Calculated properties

Formula	Space group	Theory	Result
Ca3SeS2	Immm	DFT-r2SCAN	gap slope with pressure -40.1 meV/GPa; calculated gap slope with log volume 2.32 eV; calculated least direct gap slope with log volume 1.23 eV; hydrostatic bulk modulus 57.9 GPa
KPb2PuBr8	P2/m	r²SCAN+U	electrons per atom (filled shells, K 3p) 6.0; band centre from the valence band top (filled shells, K 3p) -12.37 eV; electrons per atom (filled shells, Pb 6s) 2.0; band centre from the valence band top (filled shells, Pb 6s) -6.78 eV; electrons per atom (filled shells, Pb 6p) 1.3; electrons per atom (filled shells, Pu 6d) 1.8
La2FeAuC	P4/mmm	DFT-r2SCAN	states at Fermi level with spin-orbit coupling 0.53 per eV per atom
MnInTaO6	P42nm	r²SCAN+U	energy above hull 62 meV/atom; density 7.35 g/cm³; formation energy with spin-orbit coupling -2.369 eV/atom